Calculated properties

MnP-type platinum silicide, (010) surface, 5.4 Å thick film by PET-OMat-S (machine-learned potential) => surface energy σ 1.37 J/m^2
zinc-blende AlP (F-43m), (110) surface, 11.6 Å film by GGA-PBE => calculated direct band gap 1.709 eV [lab value: bulk AlP (F-43m): smallest direct gap 3.62 eV]
HfO₄Zr (I4̄m2) by GLLB-SC => calculated direct band gap 7.409 eV
Cu₄Ga₃InO₈ (P3̄m1) by r²SCAN (remark: doubtful: it includes the strain energy of another functional's geometry) => E_form -1.45 eV per atom
L12 Ag₃Au, (111) surface, 9.6 Å thick film by GGA-PBE => surface energy σ 0.76 J/m^2
In2GaSb3 (P3m1), (11-20) surface, 6.8 Å film by AM05 => ionisation energy 4.45 eV
AlAs₂Ga (Cm) by r²SCAN => a 6.948 Å, cell length b 12.03 Å, cell parameter along the c axis 6.949 Å, density ρ 4.485 g cm⁻³, ⟨d_NN⟩ 2.455 Å, conventional-cell β 109.5 deg
GaIn₂P₃ (Imm2), (010) surface, 18.2 Å thick film by GGA-PBEsol => calculated energy gap 1.02 eV